DFT results

At the PBE+D3(BJ) level, S8Sn3V (space group P2/m, #10) (-0.75% [100] uniaxial strain) shows a longest S–neighbour distance in the first coordination sphere of 2.587 Å and a ⟨ε⊥⟩ of 0.263 %.

At the r²SCAN+D3(BJ) level, NbS8W3 (space group Pmm2, #25) (under biaxial strain of +2.4% in the (010) plane) shows a longest S–neighbour distance in the first coordination sphere of 2.478 Å and an εzz (z normal to the (010) plane) of -0.708 %.

At the rev-vdW-DF2 level, tin monosulfide (space group Imm2, #44) (under biaxial strain of +1.2% in the (010) plane) shows a longest S–neighbour distance in the first coordination sphere of 3.065 Å and an εzz (z normal to the (010) plane) of 0.135 %.

According to PBEsol, FeLiO8S2 (space group C2/m, #12) (pressure: 2 GPa) has a longest S–neighbour distance in the first coordination sphere of 1.502 Å.

According to PBE+D3(BJ), ordered SnS0.5Se1.5 (space group Pm, #6) (+2.4% [001] uniaxial strain) has a longest S–neighbour distance in the first coordination sphere of 2.645 Å and a ⟨ε⊥⟩ of -0.784 %.

At the PBE+D3(BJ) level, WSSe (space group Cm) (-1.5% uniaxial strain along [010]) shows a longest S–neighbour distance in the first coordination sphere of 2.409 Å and a ⟨ε⊥⟩ of 0.294 %.

According to r2SCAN, lautite (AsCuS) has a longest S–neighbour distance in the first coordination sphere of 2.289 Å.

According to PBEsol, S5TaV (space group Pm, #6) (pressure: 2.5 GPa) has a longest S–neighbour distance in the first coordination sphere of 2.372 Å and a relative volume change of -4.458 %.